Calculated properties

Calculations on a single Cu adatom on Ru(0001) with 0.25 ML Si substituted into the top layer with DFT-PBEsol (remark: the added element's arrangement is assumed) yield a distance to the nearest Ru atom (at the easiest hop's saddle) of 2.43 Å, a height above the clean surface's outermost atom (at the easiest hop's saddle) of 1.94 Å, a Bader charge (at the easiest hop's saddle) of 0.06 e and a magnitude of its Hirshfeld spin moment (at the easiest hop's saddle) of 0.00 μB.